First-principles data

According to r2SCAN+rVV10, the reaction GeH2* → GeH* + H* (decomposition of an adsorbed fragment; the group's H moves to a surface Si atom that is two bonds from its site) bridging the two atoms of one dimer (Si and Si) on otherwise clean Si(001)-2×1 (2.36 nm² cell) has a TS distance between the H and Si atoms that become bonded of 1.73 Å, a TS bond length of the Ge–H bond that is cleaved of 1.95 Å and a lower bound on the TS imaginary frequency of 796 cm^-1.